MgHgO10 (C2/m, #12); GGA-PBE; density of states within about 0.4 eV of the Fermi level: 0.363 states/eV per atom
barium (P63/mmc, #194); GGA-PBEsol; density: 3.866 g/cm³; mean distance to the nearest neighbour: 4.361 Å; lattice constant a: 4.377 Å; lattice constant c: 14.22 Å; mean distance from the Ba site to its 12 nearest neighbours: 4.369 Å [lab value: Ba (Im-3m): density = 3.65 g/cm³ (293 K)]
W7Mo (C2/m), +2.4% biaxial strain in the (001) plane; DFT-LDA; density of states within about 0.2 eV of the Fermi level: 0.518 states/eV per atom
TaNbCN (P3m1, #156), (0001) in-plane biaxial strain of -1.2%; optB88-vdW; density of states within about 0.2 eV of the Fermi level: 0.578 states/eV per atom
InGaPSb (R3m); DFT-LDA; volume: 26.7 Å³ per atom
RuCu2Al6 (I4/mmm, #139); GGA-PBEsol; lattice constant a: 4.059 Å; lattice constant c: 17.55 Å; density: 4.480 g/cm³; mean distance to the nearest neighbour: 2.492 Å; shortest distance from Ru to its first shell of neighbours: 2.505 Å; longest distance from Ru to its first shell of neighbours: 2.505 Å
CrNbN2 (P4/mmm, #123); GGA-PBE (remark: doubtful: it includes the strain energy of another functional's geometry); formation energy: -0.70 eV per atom
Mn2NH (R-3m, #166), same cell size and shape as Mn2NF; GGA-PBE; density of states within about 0.2 eV of the Fermi level: 0.738 states/eV per atom; mean Fermi velocity: 2.229 10⁵ m/s; largest spin moment on one atom: 3.172 μB